Computed values

crystal, symmetry, case, method, result
orthorhombic B3 C1 Nb3, Cmcm, "(110) slab, outermost layer Nb, subsurface Nb and C", r2SCAN, "surface relaxation Δz of the outer Nb atoms (relative to the slab center, outward positive) -0.16 Å"
La5YP6, C2/m, "(131) surface, ending in La5YP6 over La5YP6", r2SCAN+rVV10, "surface relaxation Δz of the outer P atoms (relative to the slab center, outward positive) -0.04 Å; surface relaxation Δz of the outer La atoms (relative to the slab center, outward positive) -0.05 Å; surface relaxation Δz of the outer Y atoms (relative to the slab center, outward positive) -0.22 Å"
monoclinic Rb1 Sb2, C2/m, "(001) slab, outermost layer Sb, subsurface Rb", r2SCAN+rVV10, "surface relaxation Δz of the outer Sb atoms (relative to the slab center, outward positive) 0.11 Å"
hexagonal Au1 Ga5 Sc3, P-62m, "(10-10) slab, outermost layer Sc, subsurface Ga", r2SCAN, "surface relaxation Δz of the outer Sc atoms (relative to the slab center, outward positive) -0.15 Å"